First-principles data

According to r²SCAN, against HSE06's band edges, a nickel substitutional on silver (NiAg) in Ag3NO3Se in R3c has a defect's donor level, below the conduction-band bottom of 0.39 eV and a defect's deepest level, from the nearer band edge of 0.39 eV.
According to r²SCAN, against HSE06's band edges, a chlorine substitutional on selenium (ClSe) in AlAsSeZn in R3m has a defect's donor level, below the conduction-band bottom of 0.06 eV, a defect's acceptor level, above the valence-band top of 2.36 eV and a defect's deepest level, from the nearer band edge of 0.06 eV.